{"compound": "wurtzite aluminium nitride", "system": "arsenic atom occupying an aluminum lattice site, total spin moment of 1 μB in the -3 charge state and 0 μB in the -4 charge state", "method": "HISS", "remark": "one charge is never the lowest (negative U); an unsure charge correction; such barriers missed their lab check, and real ones can be far lower", "classical activation energy for electron capture at charge -3, from the CC diagram [eV]": 0.04, "Marcus barrier for electron capture in charge state -3 [eV]": 0.04}
{"compound": "diffusion of the interstitial B along the Σ5 (210)[001] symmetric tilt grain boundary in L12 Al3Sc", "method": "RPBE", "remark": "not checked against measurements", "migration barrier along [001] [eV]": 0.62, "migration barrier along [1-20] [eV]": 1.03, "migration barrier along the easiest direction, referenced to bulk [eV]": -0.94, "migration barrier in the easiest direction minus the bulk's, plus the segregation energy [eV]": -1.66}
{"compound": "a-SiCN:H with 21 at.% H (modeled as Si46N32C26H28)", "system": "reaction Si-C + H2 → Si-H + H-C of one molecule with one Si-C bond, for a single site chosen for its low-energy transition state, bond length 2.03 Å, the Si under attack bound to 2 N and 2 C and the departing C to 4 Si, Si–C–Si angles to the bond 112°, 121° and 131°", "method": "r²SCAN+rVV10", "remark": "the glass is a bond-switching model; this glass's gap and easiest reactions may be those of defects", "theoretical band gap at Γ of the host cell before the molecule is added [eV]": 3.06, "theoretical Γ–Γ gap of the periodic cell at the reactant-complex geometry [eV]": 3.02, "theoretical HOMO–LUMO gap of the transition-state cell at Γ [eV]": 3.13, "theoretical Γ-point band gap of the product supercell [eV]": 3.26}
{"compound": "oxidative addition reaction Ir(CH2CHCH2)(CO)3 + HI → IrH(CH2CHCH2)I(CO)3 in the gas phase", "method": "ωB97X-D3(BJ)", "molar activation entropy from infinitely separated reactants along the singlet reaction path at 1 bar and 298 K [J/(mol K)]": -133.0, "change in zero-point energy on going from the free reactants to the singlet transition state [kJ/mol]": 0.4}
{"compound": "gaseous MnCp(CO)(NCMe)", "system": "name: (acetonitrile)(carbonyl)(cyclopentadienyl)manganese", "method": "binary-encounter-Bethe (BEB) theory on G0W0 levels//ωB97X-D3(BJ)", "remark": "not checked against measurements; a ground state's spin is unsure", "Maxwellian-averaged ionization rate coefficient at an electron temperature of 2 eV [m³/s]": 2.2e-15, "Maxwellian-averaged ionization rate coefficient at an electron temperature of 3 eV [m³/s]": 1e-14, "Maxwellian-averaged ionization rate coefficient at an electron temperature of 5 eV [m³/s]": 4.7e-14, "Maxwellian-averaged ionization rate coefficient at an electron temperature of 10 eV [m³/s]": 2.1e-13}
{"compound": "V_O near the SiO2/GaN(1-100) interface", "system": "0.7 Å into the amorphous SiO2 from interface 1, total charge 0, reaction: the O vacancy + H2 → 2 H on its cations", "method": "HISS + transition-state theory with a kT/h prefactor", "remark": "one path at one site in one model; an end point may not be fully relaxed; the end differs between HSE06 and r2SCAN; not checked against measurements", "log10(k_reverse [s⁻¹]) at 125 °C, incl. ZPE": -1.2, "log10(k_reverse [s⁻¹]) at 400 °C, incl. ZPE": 4.8}
{"compound": "hexagonal dipalladium silicide (Pd2Si)", "space_group": "P-62m", "system": "Li in solid solution, rich limits from the elemental reference phases or the onset of spontaneous vacancy formation, neglecting secondary compound phases", "method": "r2SCAN", "remark": "this method missed its lab check; this route is in doubt", "equilibrium activation energy Q for diffusion via Pd vacancies in the Pd-rich limit, measured from its lowest-energy site [eV]": 4.09, "Q (V_Pd mechanism, equilibrium, Si-rich, from the most stable site) [eV]": 1.66}
{"compound": "pristine Mo(110) after an uptake of 10.7 Cl atoms nm⁻²", "system": "recoil ejection of Cl from the surface, outermost Cl coordinated to 1 Mo of the surface, kicked straight out along the normal, lateral cell area 0.84 nm², 0 K", "method": "PBEsol on r²SCAN geometries", "remark": "the same calculation in r2SCAN missed its lab check on differences between elements' cohesive energies", "energy to remove a neutral Cl atom to infinity without relaxation [eV]": 3.64}